First-principles data

compound; symmetry; system; functional; remark; result; expt.
strontium platinum arsenide (SrPt2As2); P4/nmm; at the r2SCAN equilibrium geometry; r2SCAN + Boltzmann transport with a constant mean free path; "this method missed its lab check; so anisotropic that a polycrystal's value can lie far from the mean"; "295 K ordinary Hall coeff. (low field, B along a, − for electrons, + for holes) 4.28 ×10⁻¹⁰ m³/C; ordinary weak-field Hall coefficient at 295 K with the field along the c axis (negative for electron-like carriers) -1.78 ×10⁻¹⁰ m³/C; ordinary Hall coefficient R0 in the weak-field limit at 295 K, averaged over directions (negative for electron-like carriers) 2.26 ×10⁻¹⁰ m³/C"; -
Hf-Zn compound Hf2Zn; I4/mmm; -; DFT (r2SCAN); -; "unit-cell edge length a 3.234 angstrom; length of lattice vector c 11.198 angstrom"; a = 3.25, c = 11.21 Å (MoSi2 type)
monoclinic HfO2(010) between W(110) electrodes; -; mean line of the regular W atoms inside the electrode in a stack; r2SCAN ΔSCF; one small model of the interface; W 4f7/2 CEBE (zero at EF, scale calibrated to one measured line) 31.03 eV; -
pristine Pt(111); -; "reaction MoO2Cl2 → MoO2Cl* + Cl* at a full inhibitor layer of trimethoxy(propyl)silane (bound by Si(nPr)(OMe)3 → SiC6H15O3* + ½ H2; 1.8 per nm²), less one molecule per cell,, in-plane cell area 1.67 nm²"; optB88-vdW//r2SCAN+rVV10; not checked against measurements; energy of the adsorbed products relative to the separated reactants -1.95 eV; -
Ga2O3 in the amorphous state; -; "Ga atom (with a share of the trapped electrons; neighbours O at 1.87, 1.88 and 1.95 Å; nearest metal Ga at 2.44 Å; 1.71 Å from the defect) at an O vacancy holding one H (charge -1; as H on metal; the missing O was bonded to 3 Ga; nearest metals Ga at 1.5 Å, Ga at 1.7 Å, Ga at 2.2 Å, Ga at 2.9 Å and Ga at 3.4 Å)"; DFT (r2SCAN); "not checked against measurements; a learned potential made the glass; metals trap two of the electrons, and in HSE06 such forms are almost never as stable as charge +1; includes a lasting rearrangement of the glass; without the cell's charged background, about 0.2 eV higher per unit of positive charge; with the core hole its sign may differ"; "initial-state ΔBE(Ga 1s) vs. the Ga mean in the defect-free film -0.08 eV; initial-state chemical shift of the Ga 1s XPS binding energy from the same atom's defect-free value -0.12 eV"; -
gas-phase reaction GaCl2(O2CH) → GaCl2 + O2CH; -; -; a collision-limit estimate on ωB97M(2)//PBE0-D3(BJ); not checked against measurements; "common logarithm of an upper bound on the high-pressure-limit rate constant in s⁻¹ at 200 °C -30.0; common logarithm of an upper bound on the high-pressure-limit rate constant in s⁻¹ at 300 °C -21.4; common logarithm of an upper bound on the high-pressure-limit rate constant in s⁻¹ at 400 °C -15.3"; -
elementary step cyclo[CCHCH(O)CHCH]* + O* -> cyclo[CCCH(O)CHCH]* + OH* on the Ir(211) surface; -; -; RPBE//rev-vdW-DF2; -; ETS − EIS, with the reactants adsorbed separately as the initial state 1.96 eV; -
aqueous cleavage of the Sn-O bond of Sn(OH)3-OGa(OH)2(H2O) (a cluster model of an oxide of In, Ga, Zn or Sn, such as IGZO or ITO) by HCl; -; 3 extra explicit H2O, [preassociated etchant] = 1 M, via initial coordination of the entering group to the metal; r2SCAN-D4/SMD//B3LYP-D4; "this method missed its lab check; includes the metal's uptake of water; the metal may hold too few waters; forms with a further bridge, which can be much lower, were left out"; relative Gibbs energy of the post-reaction complex (25 °C, separated reactants as zero) -78.4 kJ/mol; -
WO(OH)Cl2* dissociation to WO2Cl2* + H* at the (110) surface of tungsten; -; -; rev-vdW-DF2; -; "d(O–H) at the transition state for the bond being cleaved 1.23 angstrom; abs(ν_imag) at the TS, rigid slab 1369 1/cm; net atomic Bader charges summed over the adsorbate in the transition state -1.57 e; zero-point vibrational energy correction to the forward reaction barrier -0.16 eV"; -
adsorbed Al atom on Al/Ru-terminated Ru2Al3(112) (Os2Al3 structure); -; bulk-terminated, minimum-surface-energy termination; PBEsol + transition-state theory with r2SCAN vibrations; "the same calculation in r2SCAN missed its lab check on pure metals' adatoms; this ideal face wouldn't be stable in equilibrium; uses lower magnetic states in which it wasn't relaxed"; log10 of the single-defect diffusivity in the [-110] direction in cm² s⁻¹ at 300 °C -9.0; -
gaseous Ir(C5Me5); -; name: (pentamethylcyclopentadienyl)iridium; r2SCAN-D4//ωB97X-D3(BJ); "not checked against measurements; a ground state's spin is unsure"; "IP_vert 5.78 eV; adiabatic IE 5.72 eV; EA_v 0.79 eV; adiabatic electron affinity (EA_a) 0.91 eV"; -
a free-standing (001) film of 6 cation layers cut from anatase (I41/amd) TiO2; -; 2×2 cell, with 3 HCl taken up on each face per 57 Å² cell; r2SCAN+rVV10; not checked against measurements; "E_surf (mean of both faces, relative to the crystal and free HCl at 0 K) 0.1 J/m²; mean HCl uptake energy per molecule, relative to the adsorbate-free film (negative if downhill) -1.488 eV"; -
the gas-phase dissociation MoOCl(OMe) → MoOCl + OCH3; -; -; ωB97M-V//ωB97X-D3(BJ); not checked against measurements; bond strength (BDE, 0 K) 4.06 eV; -
NbSi2(10-12) slab with one Ti atom substituted at the Nb site 3.3 Å below its Si-terminated surface; -; -; rev-vdW-DF2; this method missed its lab check on pure metals; "ΔE_sub (Ti from Ti(s), Nb to Nb(s)) -0.06 eV; segregation energy ΔE_seg referenced to a like site 4.1 Å beneath the surface (negative values favour this site) -0.10 eV"; -
clean TiN(100) versus amorphous SiO2 with a surface OH density of 4.1 per nm²; -; initial uptake of bis(cyclopentadienyl)ruthenium with no inhibitor, precursor supplied at 10 Pa; transition-state theory on rev-vdW-DF2//r2SCAN+rVV10 (no better than guessing on published processes); "this method missed its lab check on sticking probabilities; first steps on ideal surfaces, not a film's selectivity; one patch of a glass that a learned potential made; the limits are for a further step that takes 1 s or no time; the slab has a lower form; this approach missed its lab check on selectivity; uptake on TiN(100) may be too high"; "lower limit of lg(r_TiN(100)/r_SiO2) at 150 °C 5.2; lower limit of lg(r_TiN(100)/r_SiO2) at 250 °C 3.4; lower limit of lg(r_TiN(100)/r_SiO2) at 350 °C 2.3; upper bound of the log10 uptake-rate ratio of TiN(100) to SiO2 at 150 °C 10.3; upper bound of the log10 uptake-rate ratio of TiN(100) to SiO2 at 250 °C 7.5; upper bound of the log10 uptake-rate ratio of TiN(100) to SiO2 at 350 °C 5.7"; -
graphene-supported Pt_4 cluster; -; lowest-energy geometry found, no chemical reaction with the support; rev-vdW-DF2; the same calculation in r2SCAN+rVV10 missed its lab check; "cluster binding energy per atom vs. separated adatoms on the surface (positive = bound) 1.44 eV; dissociation energy for loss of one atom as an isolated adatom 1.96 eV; excess energy per atom relative to the bulk metal 2.60 eV; E_2 + E_2 − EN (adsorbed clusters, N the total number of atoms) 3.12 eV"; -